Simulation summary

When the (103) surface of tetragonal Ba2YCu3O6 in P4/mmm (ending in O over O and O, from the bulk band edges) is calculated with r²SCAN, the ionization potential (IP) is 4.4 eV.

When a (110)-oriented orthorhombic Sr2SnS4 surface in Ama2 (top layer S, then 3 S, from the bulk band edges) is calculated with r2SCAN+rVV10, the ionization potential (IP) is 6.8 eV.